Simulation summary

a free-standing (001) film of 6 cation layers cut from polar orthorhombic (Pca21) Hf0.5Zr0.5O2, polar axis c, Hf and Zr in alternate planes, 1×2 cell, with 2 × (OH⁻ added on the positive face and H⁺ added on the negative face), doped with 2 Gd for Hf and 1 O vacancy per 53 Å² cell, dopants in the outermost cation layer at the polarization's negative face by PBEsol on r²SCAN+rVV10 geometries (remark: the same calculation in r2SCAN+rVV10 missed its lab check; the doped film is only metastable with the dopants in the middle) → segregation energy from the film's middle (negative if favorable) -0.496 eV per Gd